With HSE06, we obtain for defect complex of an oxygen vacancy and an added fluorine atom near the a-HfO2/a-In3GaZn2O8 heterointerface (distance from interface 1 into the amorphous HfO2: 0.1 Å) (remark: one site in one model) a total spin magnetisation in charge state +1 of 0.00 Bohr magnetons, a distance from the F atom to its nearest bonded neighbor, Zn, in the +1 charge state of 2.066 Å and a Q(F) from IAO analysis, charge state +1 of -0.60 e.
With r2SCAN, we obtain for an O atom (bonded to 4 Zn; to 1 In and 3 Zn without the defect; 3.79 Å from the defect) at an O vacancy (charge 0; the missing O was bonded to 3 In and 2 Zn; nearest metals In at 1.5 Å, Zn at 2.2 Å, Zn at 2.3 Å, In at 2.6 Å and In at 2.6 Å) in amorphous In-Zn-O with In:Zn = 1:5 (remark: such values missed their lab check; a learned potential made the glass) a ¹⁷O quadrupolar coupling constant C_Q of 1.82 MHz and an electric-field-gradient (EFG) asymmetry η of 0.72.
With ωB97X-D3(BJ), we obtain for gaseous ZnCpCl⁺ (doublet, rearranged, cation of: chloro(cyclopentadienyl)zinc) a ZPE of 2.287 eV.
With rev-vdW-DF2, we obtain for CH3(ads) on CH-precovered Rh(111) with a CH areal density of 4.0 × 10^14 cm⁻² (1.01 nm² of surface per periodic cell) a q_Bader(ads) of -0.13 e, a change in surface work function after adsorption of -0.09 eV and a highest adsorbate normal-mode frequency (harmonic approximation) of 3013 1/cm.
With PBEsol on r²SCAN+rVV10 geometries, we obtain for an unsupported (001) nanosheet comprising 6 cationic layers of orthorhombic Pca21-HfO2 (polar axis c, 1×2 cell, with 2 × (OH⁻ added on the positive face and H⁺ added on the negative face), doped with 1 Nb for Hf and 1 N for O per 52 Å² cell, dopants in the outermost cation layer at the polarization's positive face) (remark: not checked against measurements; includes a lasting rearrangement of the host) a solution energy (taking up monoclinic NbON and giving off monoclinic HfO2) of -0.550 eV per Nb.
With rev-vdW-DF2, we obtain for CH3C(O)CHC(CH2)O on the Si-terminated (111) surface of CoSi2 a q_Bader(ads) of -1.58 e, a work function shift on adsorption at 1 adsorbate per 1.12 nm² of -1.28 eV and a highest adsorbate normal-mode frequency (harmonic approximation) of 3125 1/cm.
With r2SCAN, we obtain for interstitial B in NiAl (Pm-3m) (most stable site, B next to 2 Ni and 4 Al) (remark: rough, from a coarse k-mesh) a relaxation volume of 12.1 Å^3.
Calculations on a C–vacancy defect pair (C_S–Vac_W) in 2H-tungsten disulphide (P63/mmc) (2H polytype, at the measured lattice, charge -2, atom: W with 1 C at 2.25 Å and 5 S at 2.37 to 2.49 Å, 2.2 Å from the defect) with r2SCAN yield a QTAIM atomic charge of W in the ground state of 1.44 e and a change in W Bader charge relative to the perfect crystal of 0.06 e.
Calculations on Ti at the In position (Ti_In) in IGZO (R3m) with HSE06 yield a r_min(Ti–O), charge state q = +1 of 1.96 Å and a magnitude of the Ti displacement from its lattice site for defect charge +1 of 0.07 Å.
With r²SCAN+rVV10, we obtain for a ferroelectric Pca2_1 Hf0.5Zr0.5O2(001) film sandwiched between W(110) electrodes under short-circuit conditions (8 cation planes thick, ordered alloy, bcc W strained to fit the film, abrupt single-domain model, polarization counted from cubic fluorite, with La in place of all the outermost cations and 1/2 O removed for each outermost cation at its top interface, polarized toward the top interface, planes counted from the interface that the polarization points away from) (remark: not checked against measurements) an average cation charge from Bader analysis in cation layer 7 of 2.65 e and an average cation charge from Bader analysis in cation layer 8 of 1.89 e.
With HSE06, we obtain for a vacancy–H defect pair (Vac_N–H_i) in aluminium nitride (charge +1, spin 1/2, about C1 symmetry, nucleus: H with 2 Al at 1.76 to 1.79 Å, part of the defect, 2.47 Å from the atom with the most spin) (remark: this charge is never the stable one) an isotropic ¹H HFCC a_iso of 132 MHz, a ¹H dipolar hyperfine coupling T (A∥ = a_iso + 2T) of 9.12 MHz, an integrated spin magnetization in the atom's Voronoi volume of 0.197 electrons, a local s-channel spin population (PAW-sphere projection) of 0.033 electrons and a local p-channel spin population (PAW-sphere projection) of 0.004 electrons.
With rev-vdW-DF2, we obtain for SiHCl2* -> SiCl2* + H* on IrSi(011) with Si termination, in the b < a < c setting (remark: this method missed its lab check; a lower path, on which other bonds change too, may exist) an ETS − EIS, with the adsorbed reactant as initial state of 0.45 eV.
Calculations on an unsupported (010) nanosheet comprising 2 cationic layers of orthorhombic Pca21-ZrO2 (polar c axis, 2 O replaced with F (2 F per O) on each face of a 27 Å² surface cell) with r²SCAN+rVV10 (remark: not checked against measurements; the film left that phase as it relaxed, and what it became depends on the search) yield an average bond distance in metal layer 1 counting inward from the surface (mean of top and bottom) of 2.099 Å.
Calculations on the reaction SiH4 → SiH3* + H* on H-terminated Ge(100)-(2×1), one H per surface dimer atom (cell footprint 1.28 nm²) with rev-vdW-DF2//r²SCAN+rVV10 (remark: not checked against measurements) yield an energy of the adsorbed products relative to the separated reactants of -0.09 eV.
Calculations on HBr* → Br* + H* on N-precovered Mo(110) (8.0 N/nm²) (1.12 nm² of surface per periodic cell) with optB88-vdW//rev-vdW-DF2 (remark: the same calculation in rev-vdW-DF2 missed its lab check on clean surfaces' barriers; the layer rearranges into a higher form than its reference, and a lower one may exist; the barrier may be far too high, as the top wasn't joined to the reactant; no saddle, as the path falls straight to the products) yield an Ea along the proposed path (from the adsorbed reactant) of 0.56 eV and a maximum energy along the proposed path relative to the separately adsorbed products of 1.71 eV.
With r²SCAN-D4//ωB97X-D3(BJ), we obtain for the gas-phase ion-pair formation e⁻ + Ta(NEt)F3 → TaF3⁻ + NEt⁺ (rearranged) + e⁻ (remark: not checked against measurements) a thermodynamic threshold energy at 0 K of 11.95 eV.